{"compound": "interstitial H near the interface of amorphous ZrO2 on amorphous Al2O3", "system": "1.9 Å into the amorphous ZrO2 from interface 2, bonded to 1 O at charge +1, bonded to 2 Zr at charge -1", "method": "HSE06", "remark": "one site in one model; a metastable level; the H stays a proton, with its electrons on the stack's own atoms; this method missed its lab check; includes rebonding", "vertical charge transition level above the VBM of amorphous ZrO₂ (charge -1 → 0) [eV]": 0.23, "reorganization energy in the final charge state, q = -1 → 0 [eV]": 3.33, "mass-weighted displacement ΔQ between charge states 0 and -1 [amu^½ Å]": 10.5}